DFT results

Within r²SCAN, Re on Ru's site in Ru2Al3 (I4/mmm) (remark: not checked against measurements) is found to have a solution energy (against bulk Re and bulk Ru) of 1.85 eV.
a nitrogen dangling bond with two Si neighbours and one Ga neighbour plus an added F atom, near the interface of Si₃N₄ grown on the polar faces of Al₀.₂₅Ga₀.₇₅N (d = 1.4 Å into a-Si₃N₄ from the metal-polar (0001) Al₀.₂₅Ga₀.₇₅N interface (#1)) was studied in HISS (remark: one site in one model; the site was built around H, so may be tight; a lower structure may be missing; the passivant doesn't stay bonded at the defect; the defect moves or rebonds away from this site; not checked against measurements), where its passivation reaction energy (negative if exothermic) exchanging atoms with F2 molecules (Fermi level at mid-gap of Al0.25Ga0.75N) equals -1.31 eV and its passivation reaction energy (negative if exothermic) from HF, releasing 1/2 H2 (Fermi level at mid-gap of Al0.25Ga0.75N) equals 1.73 eV.
the elementary step Ta(CH₃)₃Cl₂* → Ta(CH₃)₂Cl₂* + CH₃* over the Si termination of TaSi₂(101̄2) in the presence of preadsorbed tantalum (17.7 atoms/nm²) (cell cross-section 1.53 nm^2) was studied in rev-vdW-DF2 (remark: this method missed its lab check on clean surfaces' barriers; the layer has a lower arrangement that the search missed; the surface itself rearranges; the saddle is mainly another motion than the bond's breaking), where its energy of the transition state relative to the gas-phase reactant equals -4.76 eV and its energy of the transition state less that on the clean surface, both relative to the gas equals -3.81 eV.
An In atom (bonded to 5 O; 3.11 Å from the defect) at interstitial H (charge +1; as a hydroxyl; nearest metals Ga at 2.4 Å, Ga at 2.5 Å, In at 2.7 Å, Ga at 2.9 Å and Ga at 3.0 Å) in amorphous mixed oxide of indium, gallium and zinc in the atomic proportions 2:3:1 was studied in r²SCAN (remark: not checked against measurements; a learned potential made the glass; without the cell's charged background, about 0.2 eV higher per unit of positive charge; with the core hole its sign may differ), where its initial-state In 1s binding-energy shift (relative to its element's mean in the defect-free film) equals 0.28 eV and its initial-state In 1s binding-energy shift (relative to the same atom without the defect) equals 0.05 eV.
Within DD-PBE0 on HSE06 geometries, the point defect Rh_Ga in α-gallium nitride (charge 0, spin 1, about C3v symmetry, nucleus: Rh with 4 N at 1.99 to 2.07 Å, part of the defect and with the most spin) (remark: transition-metal guests' couplings missed their lab check; the orbital term is left out, and may be large) is found to have an isotropic ¹⁰³Rh hyperfine coupling a of 39.6 MHz and an axial ¹⁰³Rh hyperfine coupling b (A∥ = a + 2b) of 16.2 MHz.
Within HSE06, the point defect P_Mg in normal spinel magnesium aluminate (remark: a charge may not be stable) is found to have a zero phonon line (hole capture at charge 0) of 5.28 eV, a relaxation energy (hole capture at charge 0) of 2.58 eV, a mean phonon energy (hole capture at charge 0) of 49 meV, a lower bound on the Huang Rhys factor (hole capture at charge 0) of 52.7, a classical barrier to nonradiative capture (hole capture at charge 0) of 0.71 eV and an emission peak if radiative (hole capture at charge 0) of 2.70 eV.
An O atom (neighbours Zn at 1.93 Å (which has 4 O), Zn at 2.05 Å (5 O), Zn at 2.05 Å (6 O), In at 2.12 Å (6 O)) in amorphous In-Zn-O with In:Zn = 1:1 (pristine, quenched model 6, 1 eV broadening, energies calibrated against the measured ZnO peak) was studied in r2SCAN with a full core hole (remark: such values missed their lab check; a learned potential made the glass), where its onset of the O K-edge absorption (where the cross-section reaches 0.25 Mb) equals 532.01 eV, its centroid of the O K-edge absorption (over 528 to 548 eV) equals 538.60 eV, its peak energy of the O K-edge absorption (1st of 2 peaks) equals 534.9 eV and its peak energy of the O K-edge absorption (2nd of 2 peaks) equals 538.2 eV.
An O atom (bonded to 4 Zn; 3.76 Å from the defect) at interstitial H (charge -1; as H on metal; nearest metals Zn at 1.7 Å, Ga at 1.7 Å, Zn at 2.7 Å, Zn at 3.0 Å and Zn at 3.1 Å) in amorphous Ga-Zn-O with Ga:Zn = 1:2 was studied in LAK on r2SCAN geometries (remark: such values missed their lab check; a learned potential made the glass; usually not the lowest form at this charge; the sign means little, as η is near 1), where its quadrupole coupling C_Q of ¹⁷O equals -1.24 MHz.